Within PBEsol with a finer k-mesh on r²SCAN+rVV10 geometries, a shorted capacitor of wurtzite Al0.67Sc0.33N (0001) between Ti-ended TiN(111) electrodes (8 cation planes thick, ordered alloy with zigzag chains of the rarer cation, rock-salt TiN strained to fit the film, abrupt single-domain model, polarized from bottom to top, with one N vacancy in the layer of cation plane 2 from the bottom, one per 55 Å², neutral cell) (remark: not checked against measurements; the electrode is strained by up to 5.6%) is found to have an uncorrected energy cost of creating a vacancy, taking N2 at 0 K as the reference state of 4.48 eV.